First-principles data

Within RPBE//rev-vdW-DF2, the reaction Rh(C2H4)2(Cp)* + H* → Rh(C2H4)2* + CpH* on Rh(100) (remark: an adsorbate's ring lies on the surface, and has nearly left its metal; the path may rise further; the barrier may be far too high, as the path may not begin at the reactant's lowest pose; only an estimate, as no saddle converged) is found to have an activation barrier from the separately adsorbed reactants of 0.95 eV.
the reaction Ir(EtCp)(cod)* + O* → Ir(EtCp)* + cyclo[CH(O)CH2CH2CHCHCH2CH2CH]* on Ir(100) (cod: 1,5-cyclooctadiene) was studied in r2SCAN+rVV10//rev-vdW-DF2 (remark: the same calculation in rev-vdW-DF2 missed its lab check; the path may rise further; only an estimate, as no saddle converged), where its activation barrier from the separately adsorbed reactants equals 0.73 eV.